First-principles data

Compound; System; Functional; Remark; Result
amorphous MoO3 with 4.1 OH per nm² (a model of molybdenum's native oxide); reaction MoOF4 → MoOF3* + F*, 1.46 nm² cell; ωB97M-V//r²SCAN+rVV10; "r2SCAN+rVV10 missed its lab check on barriers; from a constrained structure, not a true saddle; one patch of a glass that a learned potential made"; "surface reaction barrier starting from the adsorbed state 1.24 eV; transition-state energy relative to the separated reactants 0.32 eV"
otherwise adsorbate-free Si(001) 2×1 surface with one Sb atom in the subsurface directly under the adsorption site; reaction H* + H* → H2(g) (recombinative desorption) at the two atoms of one dimer (Si-H and Si-H), surface cell area 2.36 nm²; RPBE//r²SCAN+rVV10; "r2SCAN+rVV10 missed its lab check on barriers; a lower path may exist"; "E_act 2.45 eV; reverse reaction barrier relative to the adsorbed product state 0.69 eV"
Ru(0001) with 1.0×10¹⁴ F/cm² on its terrace; etch step *RuF + *F → RuF2(g) (the Ru is an adatom, and takes F from the terrace), surface unit cell of 1.01 nm²; r²SCAN+rVV10; "not checked against measurements; a higher saddle may lie on the way"; "E_act 0.55 eV; activation energy of the reverse reaction, measured from the adsorbed products 0.18 eV"
otherwise H-terminated Si(111); reaction BH3(g) → BH2* + H* (dissociative adsorption) at two neighbouring top atoms (bare Si and bare Si), surface cell area 1.15 nm²; r²SCAN+rVV10; "this method missed its lab check on barriers; no saddle was found; the barrier from the intact adsorbed state is unknown"; Ea from the start of the path 0.00 eV
W(110) (clean surface); "reaction C4H10N* → C4H8 + NH2* at a full inhibitor layer of butylamine (bound by BuNH2 → C4H10N* + ½ H2; 6.1 per nm²), 1.48 nm² surface unit cell"; r²SCAN+rVV10; this method missed its lab check on layers' densities and losses; "ΔE‡ 1.68 eV; highest barrier measured from an on-path minimum 1.82 eV; ΔEr (products adsorbed on the surface) 1.44 eV; reaction energy after desorption of the gaseous product 1.79 eV; gaseous product desorption energy 0.35 eV"
Si₀.₅Ge₀.₅(100)-(2×1) slab with every dimer atom bonded to a single H; etch step H2O2(g) → H2O (near the surface, with no covalent bond to it) + O (on the site's own Ge and its neighbour Si), with the surface's Ge-Si (the named bond) parted (the first reaction of H2O2 near the Ge-Si dimer bond of (*Si)2(*SiH)GeH), site with one Si atom initially bonded to one H (1.49 Å) and three Ge (2.38, 2.39, 2.44 Å), 1.22 nm² surface cell; r²SCAN+rVV10; "this method missed its lab check on barriers; another bond may react more easily; one random arrangement of the alloy"; "E(TS) − E(adsorbed state) 0.68 eV; transition-state energy relative to the separated reactants 0.42 eV; energy barrier for the back reaction 5.16 eV; max_(i<j) (Ej − Ei) along the reaction path 0.68 eV"
bare Mo(110); reaction benzaldehyde → C7H5O* + H* (by C-H scission), 1.12 nm² cell; RPBE//r²SCAN+rVV10; r2SCAN+rVV10 missed its lab check on barriers; "surface reaction barrier starting from the adsorbed state 0.73 eV; transition-state energy relative to the separated reactants -1.40 eV"
SiOCH model surface of methylated a-SiO₂ (2.8 Si-CH₃/nm², 1.4 OH/nm²); reaction OH* + CF3COOH → O2CCF3* + H2O, 1.45 nm² surface unit cell; r²SCAN+rVV10; "this method missed its lab check on barriers; one patch of a glass that a learned potential made; the slab may have a lower form"; "surface reaction barrier starting from the adsorbed state 1.01 eV; transition-state energy relative to the separated reactants 0.18 eV"
H-precovered GaN(0001), reaction site excepted; reaction CH3* + H* → CH4(g) (recombinative desorption) at two neighbouring top atoms (Sc-CH3 and Ga-H), H coverage of 3/4 monolayer, surface supercell of 1.05 nm²; RPBE//r²SCAN+rVV10; r2SCAN+rVV10 missed its lab check on barriers; E_act 1.16 eV
clean strained Si(001)-(2×1), ε∥ = +1.5%; "reaction Ga (second layer) + Si (top layer) → Ga (top layer) + Si (second layer) (direct exchange between the top two layers; the two bonded atoms swap places directly, with no adatom or vacancy to help), surface cell area 2.44 nm²"; rev-vdW-DF2//r²SCAN+rVV10; "not checked against measurements; a bare dimer is flat rather than buckled in some state; on this stretched face a flat dimer may be lower"; "E_act 1.25 eV; activation energy for the back reaction 1.65 eV"
wurtzite CoO(0001) with 5.7 bridging OH per nm² (a model of native cobalt oxide); reaction O-H* + MoOF4 → O-MoF4(OH)*, 1.40 nm² surface unit cell; r²SCAN+rVV10; "this method missed its lab check on barriers; a higher saddle may lie on the way; includes a rearrangement of the surface; other bonds change too"; surface reaction barrier starting from the adsorbed state 0.87 eV
clean Si0.75Ge0.25(001)-2×1; reaction GeH4(g) → GeH3* + H* (dissociative adsorption) at the two atoms of one dimer (bare Si and bare Si), 2.41 nm² cell; rev-vdW-DF2//r²SCAN+rVV10; "r2SCAN+rVV10 missed its lab check on barriers; one random arrangement of the alloy"; "barrier height referenced to the adsorbed state 0.50 eV; transition-state energy relative to the separated reactants 0.01 eV; activation energy for the back reaction 2.12 eV; ΔE‡_overall, largest rise from any state to a subsequent one 0.50 eV"
La₂Si₂O₇ glass; reaction Si-O + H2O → Si-OH + H-O of one molecule with one Si-O bond, reaction at the bond whose TS lies lowest of those examined; r²SCAN+rVV10; "barely checked against measurements; a learned potential made the glass; probably about 0.2 eV too low, to judge by coupled cluster on molecules; the search is unsure in glasses with a metal; the attacked bond doesn't fully break; includes the molecule's move from another atom, where it may react more easily"; activation barrier ΔE‡ referenced to the molecule's most stable precursor state at the bond 0.49 eV
monoclinic ZrO₂(1̄11) ALD starting surface with 4.5 bridging hydroxyls (OH) per nm²; reaction O-H* + TiCl4 → O-TiCl3* + HCl (first ligand exchange), surface cell area 1.33 nm²; ωB97M-V//r²SCAN+rVV10; r2SCAN+rVV10 missed its lab check on barriers; "barrier height referenced to the adsorbed state 1.01 eV; transition-state energy relative to the separated reactants -2.02 eV; reverse reaction barrier relative to the adsorbed product state 0.54 eV; energetic span of the reaction path, desorption included (largest rise from any state to a later one) 1.01 eV"
clean m-HfO₂(001); "etch step *HfF2 + HF(g) → *HfF2-F + H (on 1 O) (HF splitting its H-F bond; once the site has reacted with 2 HF), surface unit cell of 1.06 nm²"; r²SCAN+rVV10; "not checked against measurements; a barrierless path may exist; a higher saddle may lie on the way; a lower path may exist; the saddle covers only a later part of the step; the saddle may be that of another motion; the surface is metastable, as it has a lower form"; "E(TS) − E(adsorbed state) 0.35 eV; transition-state energy relative to the separated reactants -0.30 eV"
monolayer h-BN; etch step F2(g) → F (near the surface, with no covalent bond to it) + F (on 1 B) (F2 breaking its F-F bond), 1.35 nm² supercell; HSE06-D3(BJ)//r²SCAN+rVV10; "not checked against measurements; a spin crossing wasn't calculated"; "E_act (adsorbed reactants → TS) 0.35 eV; transition-state energy relative to the separated reactants 0.45 eV; effective activation energy Ea,eff (greatest rise from any state to any later state) 0.45 eV"
Co(0001), with a full layer of H in fcc hollows; reaction H2 → H* + H*, 0.84 nm² cell; r²SCAN+rVV10; this method missed its lab check on barriers; "surface reaction barrier starting from the adsorbed state 1.22 eV; transition-state energy relative to the separated reactants 1.17 eV"
clean GaAs(001)-(2×4)β2; reaction Al(CH3)3(g) → Al(CH3)2* + CH3* (dissociative adsorption) at the two atoms of one dimer (bare As and bare As), at a top dimer, A_cell = 2.55 nm²; r²SCAN+rVV10; "this method missed its lab check on barriers; a higher saddle may lie on the way"; "barrier height referenced to the adsorbed state 1.84 eV; transition-state energy relative to the separated reactants 0.65 eV; activation energy for the back reaction 1.96 eV"
amorphous Al₂O₃ with 7.2 OH per 100 Å² of surface; "reaction C3H9OSi* + H2O → C3H10OSi + OH* at a full inhibitor layer of (dimethylamino)trimethylsilane (bound by SiMe3(NMe2) + H* → SiC3H9* + C2H7N; 2.7 per nm²), 1.11 nm² surface unit cell"; r²SCAN+rVV10; "this method missed its lab check on layers' densities and losses; a higher saddle may lie on the way; one patch of a glass that a learned potential made; other bonds change too; the slab has a lower form"; "surface reaction barrier starting from the adsorbed state 1.30 eV; transition-state energy relative to the separated reactants 0.39 eV"
otherwise H-terminated Ge(001)-2×1 with −3.0% in-plane strain; reaction Cl* + H* → HCl(g) (recombinative desorption) with one atom from each of two neighbouring top atoms that aren't dimerised (GeH-Cl and GeH-H), surface cell area 2.41 nm²; r²SCAN+rVV10; "this method missed its lab check on barriers; a lower path may exist"; "E_act 1.90 eV; reverse reaction barrier relative to the adsorbed product state 1.54 eV"
β-Si₃N₄(101̄0) surface with 4.5 NH₂ groups and 4.5 NH groups per nm²; etch step (*N)3Si(NH2) + HF(g) → (*N)3SiF + NH3(g) (HF replacing NH2), 1.32 nm² supercell; HSE06-D3(BJ)//r²SCAN+rVV10 with a ωB97M-V cluster correction; "r2SCAN+rVV10 missed its lab check on barriers; a higher saddle may lie on the way; the saddle covers only a later part of the step"; "E_act (adsorbed reactants → TS) 1.02 eV; transition-state energy relative to the separated reactants 0.26 eV"
amorphous Si₂₈B₆P₄O₇₅ (BPSG, 3 B : 2 P : 14 Si); reaction P-O + NH3 → P-NH2 + H-O of one molecule with one P-O bond, scission of one typical 1.58 Å bond, first shell of attacked P: 4 O, of departing O: 1 B + 1 P, O-centered angle involving this bond 140°; rev-vdW-DF2 on r²SCAN+rVV10 geometries; "barely checked against measurements; the glass is a bond-switching model; other bonds change too; probably about 0.2 eV too low, to judge by coupled cluster on molecules; includes the molecule's move from another atom, where it may react more easily"; activation barrier ΔE‡ referenced to the molecule's most stable precursor state at the bond 2.24 eV
TiN (100), bare; "reaction PhNMe2 → C8H10N* + H* (by C-H scission, with the H going to the surface's N; PhNMe2 = N,N-dimethylaniline), 1.16 nm² surface unit cell"; RPBE//r²SCAN+rVV10; r2SCAN+rVV10 missed its lab check on barriers; "surface reaction barrier starting from the adsorbed state 1.56 eV; transition-state energy relative to the separated reactants 2.13 eV"
otherwise uncovered silicon (001) surface with 2×1 periodicity; reaction Cl* + H* → HCl(g) (recombinative desorption) at the two atoms of one dimer (Si-Cl and C-H), surface cell area 2.36 nm²; RPBE//r²SCAN+rVV10; r2SCAN+rVV10 missed its lab check on barriers; "E_act 2.76 eV; reverse reaction barrier relative to the adsorbed product state 0.02 eV; energetic span of the reaction path, desorption included (largest rise from any state to a later one) 2.76 eV"